Relaxed structures from a DFT study of N on O's site near the interface of SiO2 on the polar faces of GaN

They can include metastable forms and reference structures, such as a clean host or a free molecule. Learned potentials proposed many of the starting structures, and made any amorphous part.

A periodic cell (Ga79H6N76O72Si33, charge +3), relaxed in HSE06:
266
Lattice="11.4786 0 0 -0.4415 11.4701 0 0.483 -0.349 25.1699" pbc="T T T"
N 8.49 7.226 0.513
N 5.367 7.911 0.563
N 4.546 11.006 0.624
N 9.363 4.118 0.655
N 6.229 4.868 0.715
N 3.155 5.747 0.741
N 1.89 0.308 0.787
N 0.998 3.392 0.818
N 0.085 6.412 0.769
N 2.209 8.751 0.812
N 10.321 1.106 0.879
N 7.176 1.869 0.874
N 10.694 9.52 0.873
N 7.666 10.303 0.866
N 4.099 2.661 0.97
Ga 8.027 5.394 1.264
Ga 10.253 7.698 1.349
Ga 7.165 8.492 1.349
Ga 4.054 9.253 1.328
Ga 6.717 0.07 1.428
Ga 3.682 0.82 1.403
Ga 8.978 2.366 1.425
Ga 2.74 3.93 1.444
Ga 11.093 4.654 1.388
Ga 4.963 6.142 1.429
Ga 0.58 1.608 1.474
Ga 5.875 3.147 1.516
Ga 1.779 6.961 1.504
Ga 0.958 10.052 1.519
Ga 9.416 10.83 1.522
N 8.047 5.454 3.232
N 3.655 0.836 3.346
N 11.128 4.668 3.326
N 4.961 6.21 3.329
N 10.238 7.731 3.299
N 7.154 8.482 3.277
N 4.085 9.254 3.273
N 6.72 0.078 3.356
N 0.579 1.621 3.388
N 8.941 2.384 3.362
N 5.859 3.154 3.417
N 2.752 3.934 3.361
N 1.862 6.976 3.396
N 0.988 10.036 3.407
N 9.389 10.796 3.429
Ga 1.892 0.35 4.043
Ga 10.278 1.125 4.038
Ga 7.18 1.863 4.024
Ga 4.077 2.637 4.02
Ga 0.983 3.418 4.014
Ga 9.356 4.184 3.978
Ga 6.309 4.95 4.002
Ga 3.204 5.701 4.025
Ga 0.071 6.453 4.004
Ga 8.482 7.213 3.97
Ga 5.402 7.994 3.993
Ga 2.33 8.769 4.021
Ga 10.698 9.499 4.034
Ga 7.607 10.272 4.002
Ga 4.525 11.034 4.013
N 7.162 1.879 5.945
N 0.983 3.42 5.932
N 9.355 4.205 5.913
N 6.295 4.965 5.93
N 3.222 5.716 5.939
N 0.103 6.475 5.937
N 8.486 7.236 5.913
N 5.412 8.006 5.931
N 2.339 8.789 5.949
N 7.617 10.282 5.938
N 4.529 11.049 5.949
N 1.881 0.35 5.964
N 10.275 1.127 5.97
N 4.067 2.654 5.955
N 10.724 9.517 5.954
Ga 6.743 0.095 6.594
Ga 3.642 0.86 6.596
Ga 0.576 1.64 6.606
Ga 8.927 2.415 6.559
Ga 5.848 3.18 6.579
Ga 2.734 3.946 6.592
Ga 11.129 4.679 6.573
Ga 8.042 5.467 6.62
Ga 4.978 6.226 6.62
Ga 1.894 6.993 6.556
Ga 10.246 7.75 6.591
Ga 7.177 8.508 6.609
Ga 4.102 9.272 6.627
Ga 0.998 10.045 6.627
Ga 9.394 10.79 6.583
N 6.757 0.11 8.536
N 3.635 0.871 8.531
N 0.594 1.64 8.545
N 8.915 2.428 8.475
N 5.837 3.203 8.514
N 2.704 3.978 8.517
N 11.131 4.678 8.502
N 1.924 7.013 8.468
N 10.252 7.765 8.525
N 9.424 10.785 8.516
N 8.026 5.477 8.569
N 4.984 6.24 8.564
N 7.192 8.525 8.555
N 4.121 9.285 8.582
N 1.006 10.059 8.584
Ga 10.256 1.147 9.044
Ga 0.152 6.486 9.03
Ga 7.161 1.922 9.146
Ga 4.042 2.702 9.079
Ga 0.966 3.427 9.225
Ga 9.362 4.192 9.164
Ga 3.208 5.739 9.211
Ga 8.503 7.249 9.23
Ga 5.458 7.996 9.238
Ga 2.325 8.765 9.182
Ga 10.735 9.515 9.238
Ga 7.666 10.313 9.188
Ga 4.543 11.106 9.15
Ga 1.893 0.367 9.252
Ga 6.264 4.958 9.271
N 10.226 1.17 10.913
N 0.226 6.504 10.888
N 3.98 2.745 10.955
N 7.127 1.945 11.082
N 9.351 4.195 11.101
N 3.227 5.745 11.131
N 2.373 8.787 11.127
N 7.738 10.353 11.125
N 4.535 11.137 11.131
N 0.892 3.41 11.236
N 8.508 7.25 11.193
N 5.488 8.04 11.244
N 1.919 0.388 11.292
N 6.221 4.95 11.277
N 10.783 9.472 11.269
Ga 4.131 9.325 11.493
Ga 11.103 4.831 11.627
Ga 6.802 0.153 11.702
Ga 3.732 1.03 11.704
Ga 0.426 1.557 11.735
Ga 8.918 2.401 11.685
Ga 5.723 3.117 11.721
Ga 10.348 7.58 11.687
Ga 9.535 10.896 11.689
Ga 2.712 3.978 11.815
Ga 8.02 5.44 11.816
Ga 1.893 6.98 11.81
Ga 7.279 8.604 11.893
Ga 1.085 10.021 11.933
Ga 4.912 6.263 11.978
O 10.636 6.067 13.065
O 10.991 0.359 13.194
O 4.929 2.153 13.205
H 2.712 3.911 13.347
H 1.685 6.933 13.327
O 6.702 -0.155 13.448
O 8.96 2.001 13.453
O 8.201 5.356 13.615
O 7.474 8.948 13.678
O 1.413 9.778 13.7
O 4.777 6.464 13.799
Si 9.861 0.954 14.265
Si 9.639 5.601 14.266
Si 7.145 10.363 14.389
Si 5.018 2.543 14.787
O 3.603 10.68 14.792
O 8.561 11.127 14.764
O 6.076 3.78 14.899
O 10.198 4.259 14.94
Si 2.414 9.563 14.912
O 3.123 8.125 14.988
Si 3.93 6.731 15.139
O 9.704 6.82 15.335
O 3.573 2.962 15.379
O 2.841 5.529 15.363
O 10.611 1.702 15.491
O 5.548 1.276 15.62
O 1.028 3.509 15.706
O 6.143 10.261 15.682
Si 4.806 11.168 15.775
Si 10.933 3.232 15.931
Si 2.527 4.056 15.94
O 7.384 5.98 16.088
Si 6.8 4.443 16.183
O 1.626 9.757 16.336
Si 8.576 7.042 16.449
O 4.796 6.87 16.551
O 8.337 8.655 16.574
O 7.937 3.432 16.712
O 10.59 10.147 17.003
O 5.66 4.546 17.341
O 4.203 11.014 17.272
O 10.39 3.426 17.469
O 2.638 4.151 17.54
Si 0.542 9.587 17.459
Si 9.048 9.8 17.461
O 8.119 11.103 17.65
Si 5.285 6.036 17.866
O 9.104 6.638 17.927
Si 8.861 3.328 18.04
O 0.459 8.115 18.125
Si 4.859 0.125 18.735
O 8.604 1.944 18.828
O 6.589 6.528 18.751
O 1.205 10.49 18.828
Si 7.99 0.469 18.926
Si 2.755 4.965 18.897
O 4.047 5.936 18.911
O 6.388 0.486 19.015
O 3.939 1.425 19.04
O 9.32 9.285 18.985
O 8.405 4.48 19.098
Si 8.128 6.076 19.089
O 1.439 5.864 19.207
Si 0.903 7.336 19.481
O 3.876 10.332 19.663
O 2.884 3.81 20.009
Si 2.419 9.803 19.96
O 1.559 1.537 20.078
Si 3.062 2.231 20.136
O 2.161 8.243 20.055
Si 1.096 0.025 20.192
Si 9.312 10.197 20.314
O 8.048 11.182 20.289
O 11.042 -0.263 20.385
O 8.588 6.697 20.52
O 11.203 7.295 20.593
O 1.687 10.655 21.132
Si 9.757 7.497 21.283
O 9.405 9.075 21.456
O 3.776 2.076 21.556
O 5.638 8.605 21.831
O 5.39 0.198 22.454
Si 4.667 1.588 22.775
O 9.789 6.978 22.859
N 5.612 8.669 23.013
O 5.567 2.763 23.441
O 1.138 0.383 23.512
O 10.141 2.161 23.541
O 8.371 4.06 23.507
O 10.983 4.673 23.508
O 2.3 5.075 23.522
O 7.238 6.389 23.618
O 5.122 5.556 23.661
O 1.13 7.713 23.697
O 7.992 8.622 23.808
O 2.661 9.945 23.779
O 9.777 10.517 23.837
O 7.187 11.136 23.828
O 3.595 1.121 23.945
O 3.716 7.365 23.873
Ga 5.434 10.664 23.85
Si 9.846 3.658 23.998
Ga 6.644 4.157 23.956
Ga 0.683 5.918 23.981
Si 5.807 7.1 24.034
Si 8.644 7.145 23.971
Ga 10.939 0.685 24.104
Si 2.492 -0.027 24.2
Si 3.565 5.69 24.196
Si 2.447 8.405 24.253
Si 8.317 10.132 24.289
H 7.652 1.474 25.023
H 1.507 3.039 24.968
H 11.147 9.26 25.026
H 4.636 2.34 25.125

A periodic cell (Ga79H6N76O72Si33, charge +5), relaxed in HSE06:
266
Lattice="11.4786 0 0 -0.4415 11.4701 0 0.483 -0.349 25.1699" pbc="T T T"
N 8.496 7.215 0.521
N 5.374 7.903 0.567
N 4.553 11 0.621
N 9.376 4.109 0.66
N 6.24 4.86 0.723
N 3.164 5.737 0.748
N 1.899 0.3 0.788
N 1.009 3.383 0.826
N 0.095 6.403 0.775
N 2.22 8.741 0.815
N 10.332 1.097 0.881
N 7.186 1.861 0.875
N 10.704 9.509 0.874
N 7.673 10.294 0.867
N 4.108 2.651 0.977
Ga 8.038 5.383 1.26
Ga 10.262 7.688 1.344
Ga 7.171 8.484 1.343
Ga 4.064 9.245 1.321
Ga 6.725 0.062 1.417
Ga 3.691 0.81 1.398
Ga 8.989 2.356 1.417
Ga 2.75 3.921 1.446
Ga 11.104 4.644 1.387
Ga 4.973 6.134 1.427
Ga 0.59 1.599 1.47
Ga 5.884 3.138 1.513
Ga 1.789 6.952 1.504
Ga 0.967 10.042 1.513
Ga 9.425 10.819 1.514
N 8.059 5.442 3.236
N 11.14 4.656 3.334
N 4.97 6.199 3.335
N 10.249 7.719 3.302
N 7.165 8.47 3.277
N 4.096 9.243 3.273
N 6.731 0.067 3.354
N 3.665 0.825 3.351
N 0.591 1.612 3.394
N 8.952 2.373 3.363
N 5.869 3.142 3.422
N 2.763 3.923 3.371
N 1.873 6.963 3.403
N 0.998 10.023 3.408
N 9.4 10.783 3.428
Ga 1.902 0.337 4.03
Ga 10.287 1.111 4.024
Ga 7.193 1.849 4.009
Ga 4.087 2.625 4.011
Ga 0.994 3.406 4.01
Ga 9.366 4.171 3.967
Ga 6.322 4.939 3.988
Ga 3.214 5.69 4.021
Ga 0.081 6.443 3.996
Ga 8.493 7.202 3.959
Ga 5.413 7.985 3.981
Ga 2.342 8.758 4.01
Ga 10.708 9.487 4.024
Ga 7.619 10.26 3.986
Ga 4.538 11.021 3.999
N 7.178 1.863 5.941
N 0.997 3.407 5.947
N 9.369 4.191 5.915
N 6.31 4.952 5.929
N 0.114 6.463 5.943
N 8.499 7.224 5.914
N 5.425 7.993 5.931
N 7.63 10.268 5.933
N 4.543 11.032 5.948
N 1.891 0.334 5.963
N 10.287 1.111 5.968
N 4.079 2.641 5.967
N 3.232 5.701 5.953
N 2.351 8.774 5.951
N 10.735 9.503 5.955
Ga 8.943 2.4 6.542
Ga 5.871 3.166 6.549
Ga 1.901 6.983 6.541
Ga 6.759 0.079 6.573
Ga 3.654 0.836 6.57
Ga 0.583 1.618 6.582
Ga 2.748 3.931 6.58
Ga 11.137 4.67 6.555
Ga 8.058 5.456 6.602
Ga 4.997 6.215 6.594
Ga 10.255 7.738 6.58
Ga 7.191 8.497 6.591
Ga 4.114 9.256 6.61
Ga 1.008 10.028 6.609
Ga 9.404 10.775 6.566
N 6.773 0.093 8.528
N 3.648 0.841 8.522
N 0.604 1.618 8.543
N 8.937 2.413 8.47
N 5.862 3.187 8.501
N 11.139 4.669 8.508
N 1.93 7.002 8.475
N 10.266 7.748 8.53
N 9.436 10.77 8.513
N 2.722 3.959 8.557
N 8.043 5.465 8.567
N 5.004 6.227 8.56
N 7.207 8.512 8.552
N 4.131 9.263 8.587
N 1.017 10.042 8.584
Ga 10.263 1.125 9.034
Ga 4.088 2.655 9.012
Ga 0.157 6.476 9.028
Ga 7.185 1.901 9.119
Ga 4.566 11.081 9.122
Ga 1.902 0.345 9.229
Ga 0.946 3.4 9.152
Ga 9.367 4.176 9.151
Ga 6.288 4.942 9.24
Ga 3.236 5.756 9.15
Ga 8.514 7.239 9.219
Ga 5.48 7.985 9.217
Ga 2.335 8.757 9.169
Ga 10.743 9.502 9.22
Ga 7.679 10.297 9.174
N 10.251 1.157 10.911
N 4.026 2.687 10.924
N 0.238 6.483 10.902
N 7.152 1.928 11.061
N 9.372 4.179 11.097
N 3.253 5.726 11.148
N 2.383 8.753 11.141
N 7.748 10.338 11.123
N 4.556 11.108 11.118
N 8.517 7.242 11.197
N 5.499 8.014 11.242
N 1.933 0.363 11.29
N 0.922 3.391 11.328
N 6.24 4.931 11.262
N 10.793 9.459 11.267
Ga 2.726 3.941 11.38
Ga 4.147 9.302 11.474
Ga 11.095 4.823 11.648
Ga 6.822 0.141 11.685
Ga 3.74 0.968 11.665
Ga 8.937 2.383 11.674
Ga 5.777 3.101 11.702
Ga 10.348 7.579 11.678
Ga 9.54 10.879 11.677
Ga 0.434 1.503 11.767
Ga 8.042 5.429 11.8
Ga 1.893 6.969 11.775
Ga 7.289 8.599 11.898
Ga 1.085 10 11.928
Ga 4.975 6.25 11.953
O 10.653 6.046 13.093
O 11.014 0.354 13.203
O 4.941 2.226 13.182
H 1.692 6.818 13.32
O 6.701 -0.066 13.445
O 8.993 2.016 13.447
O 8.188 5.372 13.603
O 7.366 8.973 13.686
O 1.392 9.724 13.697
O 4.758 6.396 13.799
Si 9.866 0.949 14.262
Si 9.616 5.607 14.276
Si 7.106 10.412 14.381
H 2.021 5.944 14.524
O 8.554 11.124 14.736
Si 5.011 2.617 14.751
O 3.55 10.746 14.785
O 6.075 3.826 14.928
Si 2.394 9.607 14.917
O 10.158 4.264 14.969
O 3.191 8.186 14.954
O 3.51 3.156 15.149
Si 4.021 6.838 15.13
O 2.648 5.654 15.232
O 9.689 6.828 15.338
O 10.608 1.696 15.497
O 5.404 1.357 15.65
O 0.974 3.546 15.729
O 6.099 10.348 15.673
Si 4.748 11.228 15.789
Si 2.457 4.064 15.922
Si 10.863 3.224 15.961
O 7.373 5.989 16.106
Si 6.817 4.446 16.224
O 1.617 9.723 16.342
Si 8.577 7.048 16.473
O 4.729 6.781 16.578
O 8.324 8.655 16.592
O 7.946 3.42 16.728
O 10.587 10.139 17.003
O 4.16 11.017 17.275
O 2.764 4.337 17.436
O 5.681 4.528 17.39
O 10.374 3.407 17.503
Si 0.532 9.578 17.482
Si 9.048 9.798 17.481
O 8.123 11.104 17.656
Si 5.302 6.004 17.933
O 9.115 6.622 17.937
Si 8.841 3.311 18.083
O 0.449 8.096 18.12
Si 4.847 0.093 18.753
O 6.605 6.547 18.756
O 1.198 10.468 18.842
Si 7.981 0.446 18.945
O 8.579 1.931 18.859
Si 2.769 4.992 18.905
O 6.378 0.452 19.003
O 4.076 5.938 18.986
O 9.326 9.278 18.996
O 3.925 1.39 19.055
O 8.385 4.477 19.116
Si 8.143 6.077 19.113
O 1.434 5.855 19.17
Si 0.888 7.322 19.484
O 3.875 10.29 19.662
O 2.837 3.758 19.906
O 2.159 8.21 20.047
Si 2.417 9.771 19.974
O 1.558 1.504 20.117
Si 1.09 -0.005 20.23
Si 3.055 2.198 20.153
Si 9.308 10.179 20.336
O 8.036 11.154 20.301
O 11.034 -0.279 20.407
O 8.592 6.69 20.538
O 11.201 7.268 20.596
O 1.689 10.615 21.149
Si 9.764 7.48 21.31
O 9.412 9.056 21.471
O 3.795 2.127 21.56
O 5.658 8.604 21.829
O 5.385 0.203 22.443
Si 4.675 1.597 22.781
O 9.8 6.957 22.876
N 5.622 8.668 23.011
O 1.144 0.367 23.507
O 10.134 2.149 23.547
O 5.582 2.756 23.456
O 8.387 4.073 23.515
O 11.005 4.653 23.51
O 2.312 5.063 23.521
O 7.238 6.383 23.622
O 5.131 5.542 23.665
O 1.147 7.699 23.695
O 8.003 8.611 23.812
O 2.676 9.937 23.782
O 9.783 10.51 23.838
Ga 5.435 10.662 23.837
O 7.19 11.126 23.827
O 3.595 1.122 23.939
O 3.735 7.355 23.881
Si 9.858 3.65 23.999
Ga 6.657 4.158 23.958
Ga 0.696 5.906 23.983
Si 5.804 7.096 24.033
Si 8.646 7.131 23.981
Ga 10.947 0.677 24.101
Si 2.499 -0.034 24.198
Si 3.576 5.675 24.2
Si 2.461 8.396 24.254
Si 8.322 10.123 24.288
H 7.661 1.469 25.024
H 1.519 3.033 24.975
H 11.157 9.249 25.026
H 4.644 2.334 25.132

A periodic cell (Ga79H6N75O73Si33), relaxed in r2SCAN:
266
Lattice="11.4786 0 0 -0.4415 11.4701 0 0.483 -0.349 25.1699" pbc="T T T"
N 2.302 8.86 0.438
N 8.458 7.213 0.513
N 4.592 11.125 0.607
N 9.379 4.193 0.703
N 6.248 4.891 0.748
N 3.221 5.744 0.72
N 0.116 6.491 0.719
N 5.41 8.022 0.69
N 1.887 0.472 0.849
N 10.708 9.574 0.828
N 7.72 10.365 0.846
N 10.313 1.199 0.909
N 7.195 1.936 0.9
N 1.008 3.479 0.851
N 4.108 2.733 0.969
Ga 4.071 9.358 1.222
Ga 8.013 5.443 1.272
Ga 1.878 7.073 1.268
Ga 10.252 7.746 1.258
Ga 7.197 8.559 1.329
Ga 1.027 10.1 1.321
Ga 6.756 0.123 1.39
Ga 3.717 0.893 1.355
Ga 8.975 2.442 1.44
Ga 2.761 4.006 1.441
Ga 11.121 4.75 1.365
Ga 4.996 6.213 1.376
Ga 0.562 1.714 1.504
Ga 5.878 3.196 1.529
Ga 9.453 10.899 1.498
N 10.248 7.783 3.248
N 4.089 9.326 3.223
N 6.749 0.128 3.349
N 3.676 0.898 3.335
N 11.144 4.731 3.323
N 8.057 5.503 3.26
N 4.984 6.264 3.316
N 1.895 7.055 3.252
N 7.187 8.544 3.282
N 1.019 10.078 3.283
N 0.581 1.685 3.424
N 8.949 2.445 3.392
N 5.866 3.199 3.442
N 2.764 3.986 3.373
N 9.415 10.853 3.421
Ga 0.117 6.53 3.908
Ga 8.504 7.268 3.941
Ga 5.411 8.057 3.926
Ga 2.346 8.823 3.933
Ga 1.909 0.384 3.97
Ga 10.286 1.177 4.029
Ga 7.188 1.907 4.014
Ga 4.081 2.687 4.006
Ga 0.997 3.482 4.001
Ga 9.373 4.248 3.967
Ga 6.313 5.005 3.985
Ga 3.213 5.778 3.952
Ga 10.74 9.548 3.95
Ga 7.633 10.322 3.975
Ga 4.541 11.087 3.964
N 1.894 0.384 5.924
N 0.996 3.465 5.933
N 9.37 4.248 5.919
N 6.303 5.005 5.933
N 3.227 5.766 5.898
N 0.125 6.525 5.881
N 8.504 7.28 5.904
N 5.424 8.053 5.899
N 2.349 8.832 5.896
N 10.747 9.56 5.904
N 7.634 10.326 5.931
N 4.544 11.093 5.929
N 10.285 1.166 5.976
N 7.173 1.918 5.951
N 4.076 2.696 5.957
Ga 8.938 2.455 6.544
Ga 11.146 4.734 6.536
Ga 1.905 7.041 6.508
Ga 10.269 7.793 6.541
Ga 6.754 0.131 6.574
Ga 3.65 0.895 6.561
Ga 0.594 1.675 6.571
Ga 5.857 3.219 6.561
Ga 2.749 3.998 6.561
Ga 8.053 5.512 6.597
Ga 4.983 6.275 6.576
Ga 7.186 8.549 6.575
Ga 4.111 9.313 6.577
Ga 1.015 10.083 6.58
Ga 9.414 10.821 6.551
N 1.93 7.044 8.437
N 6.764 0.136 8.532
N 3.644 0.899 8.514
N 0.607 1.666 8.529
N 8.921 2.452 8.472
N 5.844 3.226 8.509
N 2.719 4.009 8.502
N 11.141 4.713 8.48
N 4.989 6.271 8.541
N 10.263 7.796 8.496
N 7.197 8.555 8.541
N 9.435 10.809 8.502
N 8.033 5.507 8.562
N 4.127 9.313 8.552
N 1.017 10.09 8.558
Ga 10.268 1.171 9.023
Ga 0.16 6.519 9.005
Ga 7.164 1.946 9.138
Ga 4.05 2.727 9.07
Ga 9.373 4.218 9.136
Ga 2.336 8.793 9.149
Ga 4.546 11.129 9.133
Ga 1.908 0.394 9.234
Ga 0.977 3.458 9.192
Ga 6.264 4.982 9.245
Ga 3.215 5.771 9.184
Ga 8.512 7.282 9.204
Ga 5.46 8.025 9.213
Ga 10.748 9.541 9.213
Ga 7.674 10.338 9.175
N 10.233 1.182 10.901
N 0.227 6.52 10.871
N 3.987 2.758 10.955
N 7.126 1.954 11.088
N 9.357 4.204 11.075
N 3.227 5.764 11.108
N 2.374 8.797 11.099
N 7.741 10.364 11.124
N 4.536 11.149 11.117
N 0.902 3.429 11.216
N 8.511 7.268 11.183
N 5.486 8.049 11.235
N 1.93 0.405 11.293
N 6.217 4.954 11.258
N 10.792 9.485 11.255
Ga 4.129 9.339 11.491
Ga 11.107 4.841 11.609
Ga 6.801 0.157 11.709
Ga 3.749 1.046 11.748
Ga 0.435 1.572 11.712
Ga 8.922 2.414 11.674
Ga 5.721 3.117 11.732
Ga 10.351 7.593 11.676
Ga 9.539 10.905 11.687
Ga 2.719 3.998 11.8
Ga 8.018 5.447 11.775
Ga 1.895 6.997 11.793
Ga 7.273 8.616 11.895
Ga 1.097 10.032 11.925
Ga 4.915 6.265 11.964
O 10.634 6.041 13.061
O 10.964 0.326 13.194
O 4.885 2.041 13.213
H 2.733 3.939 13.325
H 1.68 6.932 13.301
O 8.94 1.989 13.438
O 6.651 -0.163 13.451
O 8.183 5.306 13.566
O 7.41 8.936 13.69
O 1.472 9.771 13.671
O 4.808 6.37 13.791
Si 9.606 5.579 14.247
Si 9.827 0.927 14.261
Si 7.079 10.356 14.411
Si 4.966 2.424 14.816
O 8.504 11.119 14.757
O 6.065 3.638 14.873
O 3.176 8.082 14.906
Si 2.394 9.498 14.949
O 10.139 4.247 14.966
O 3.553 10.649 14.963
Si 3.941 6.673 15.121
O 3.516 2.913 15.339
O 2.824 5.489 15.326
O 9.631 6.829 15.277
O 10.587 1.679 15.474
O 5.442 1.201 15.749
O 0.985 3.505 15.68
O 6.108 10.238 15.719
Si 10.898 3.206 15.938
Si 2.497 4.024 15.932
O 7.379 5.841 16.035
Si 4.745 11.082 15.982
Si 6.784 4.314 16.164
O 1.546 9.565 16.311
Si 8.527 6.946 16.44
O 4.796 6.787 16.536
O 7.909 3.292 16.704
O 8.194 8.525 16.657
O 10.508 9.876 16.858
O 5.628 4.442 17.3
O 10.357 3.354 17.476
O 2.624 4.109 17.519
Si 0.5 9.593 17.514
Si 9.027 9.653 17.489
O 4.236 10.803 17.491
O 8.115 10.977 17.681
Si 5.277 5.935 17.854
O 9.125 6.473 17.868
Si 8.825 3.204 18.049
O 0.524 8.166 18.306
O 0.919 10.794 18.538
O 6.608 6.432 18.686
O 8.58 1.821 18.829
Si 2.751 4.866 18.922
O 4.067 5.821 18.914
Si 4.88 -0.178 19.023
Si 8.014 0.318 18.993
O 9.379 9.196 19.012
O 6.423 0.277 19.145
O 8.361 4.365 19.091
Si 8.142 5.974 19.062
O 1.462 5.802 19.206
O 3.992 1.158 19.278
Si 0.995 7.301 19.597
O 2.911 3.659 19.963
O 4.032 10.048 20.007
Si 1.2 -0.137 20.067
O 2.272 8.049 20.244
O 1.647 1.404 20.286
Si 3.129 2.099 20.289
O 8.152 11.08 20.339
Si 9.435 10.104 20.362
O 8.604 6.625 20.458
O 10.7 11.101 20.487
O 11.237 7.137 20.654
Si 2.877 9.379 20.944
O 1.689 10.47 21.063
Si 9.774 7.366 21.3
O 9.482 8.952 21.48
O 3.964 2.19 21.668
O 5.351 0.035 22.333
O 3.253 8.932 22.469
Si 4.837 1.475 22.804
O 9.666 6.754 22.824
O 5.736 8.96 23.408
O 4.922 4.468 23.51
O 11.066 4.591 23.542
O 1.127 7.649 23.506
O 6.054 2.237 23.57
O 9.781 2.23 23.619
O 8.367 4.416 23.633
O 2.329 5.043 23.562
O 1.123 1.191 23.729
O 6.978 6.564 23.656
O 7.791 -0.245 23.803
O 4.28 6.91 23.801
O 8.325 8.637 23.832
Si 2.295 8.704 23.779
Ga 5.603 10.7 23.782
O 9.915 10.654 23.825
Ga 0.765 5.901 23.927
Si 8.533 7.051 23.942
O 1.646 10.202 23.873
O 3.703 1.036 23.95
Si 9.795 3.769 24.047
Ga 6.607 4.004 23.968
Ga 10.858 0.895 24.104
Si 3.779 5.383 24.092
Si 5.739 7.56 24.089
Si 8.449 10.172 24.245
Si 2.315 0.282 24.258
H 7.649 1.554 25.044
H 1.501 3.077 24.997
H 11.136 9.345 24.981
H 4.669 2.407 25.124
